Simulation summary

crystal; space group; functional; remark; result
tetragonal Al8Cr4Tb; No. 139; r2SCAN meta-GGA; 4f moments left out; "largest local moment 2.90 μ_B; volume magnetization μ_0M 0.00 T; spin polarization ratio at the Fermi energy (absolute value) 0.00 %; energy by which FM order is favored over the best competing order -407 meV per magnetic atom"
(110)-oriented orthorhombic AuGe4K3 surface; No. 59; r2SCAN meta-GGA; may be polar; surface energy σ 0.33 J/m2
monoclinic CoGe2MgO6; No. 15; r2SCAN+U; -; "largest local moment 2.61 μ_B; volume magnetization μ_0M 0.00 T; energy by which FM order is favored over the best competing order -2 meV per magnetic atom"
Tb3CoNi; C2/m; r2SCAN meta-GGA; -; bulk elastic modulus 56 GPa